crystal  symmetry  case  theory  calculated band-gap energy [eV]
AlIrTiW  F4̄3m  fixed NbIrTiAl cell  HISS  0.00
HfS₈Ti₂Zr  P3m1  -  HSE06  1.06
MgNZr₃  Pmmm  [100] axis strained uniaxially by -3.6%  HISS  0.00
CsHO  Cmc2₁  -  GW (G₀W₀@HSE06)  6.59